Calculated properties

Compound; Space group; System; Method; Remark; Result
V2CGe; R3m; neutral V vacancy (site 1 of 2), 28-atom cell; TM; -; density of states within about 0.4 eV of the Fermi level 0.579 states/eV per atom
orthorhombic Pd₃Pt₉Al₄; Amm2; -; DFT-r2SCAN; doubtful: it includes the strain energy of another functional's geometry; energy of mixing from Pt3Al and Pd3Al in the P4/mbm structure -6.821 meV/atom
monoclinic Co₂Pd₃Ni₃; Cm; point defect Al_{Pd} (next to 4 Co, 5 Ni and 3 Pd), 1 in 9; DFT-PBEsol; -; "density of states within about 0.4 eV of the Fermi level 1.211 states/eV per atom; spin polarisation near the Fermi level -58.45 %; net spin moment of the cell 17.49 μB; largest spin moment on one atom 1.831 μB"
cubic Ni₈N (111) surface; Fm-3m; 8.2 Å film; optPBE-vdW; -; calculated band gap 0.00 eV